Computed values

r2SCAN+rVV10 run on cubic K8SnSb4 (Fd-3m) finished: mean Bader charge (K) = 0.73 e, mean Bader charge (Sn) = 0.21 e, mean Bader charge (Sb) = -1.52 e
DFT-r2SCAN run on tetragonal SrZnPF (P4/nmm) finished: mean Bader charge (Sr) = 1.62 e, mean Bader charge (Zn) = 0.60 e, mean Bader charge (P) = -1.35 e, mean Bader charge (F) = -0.86 e
r2SCAN+rVV10 run on PaHCl6 (P-1) finished: mean Bader charge (Pa) = 2.66 e, mean Bader charge (H) = 0.43 e, mean Bader charge (Cl) = -0.51 e
DFT-r2SCAN run on monoclinic Ca2SiO4 (C2/c) finished: mean Bader charge (Ca) = 1.61 e, mean Bader charge (Si) = 3.30 e, mean Bader charge (O) = -1.63 e
DFT-r2SCAN run on tetragonal PaRuPH (P4/nmm) finished: mean Bader charge (Pa) = 1.77 e, mean Bader charge (Ru) = -0.32 e, mean Bader charge (P) = -0.83 e, mean Bader charge (H) = -0.62 e
r2SCAN+rVV10 run on monoclinic C12H11Cl2MnN5O (Cc) finished: mean Bader charge (Mn) = 1.45 e, mean Bader charge (C) = 0.44 e, mean Bader charge (O) = -1.24 e, mean Bader charge (N) = -1.12 e, mean Bader charge (H) = 0.14 e, mean Bader charge (Cl) = -0.74 e
r2SCAN+rVV10 run on triclinic C24H34CoN2O10 (P-1) finished: mean Bader charge (N) = -1.34 e, mean Bader charge (H) = 0.15 e, mean Bader charge (Co) = 1.40 e, mean Bader charge (C) = 0.37 e, mean Bader charge (O) = -1.26 e
DFT-r2SCAN run on Sc4SeS3 (Cmmm) finished: mean Bader charge (Sc) = 1.61 e, mean Bader charge (Se) = -1.44 e, mean Bader charge (S) = -1.67 e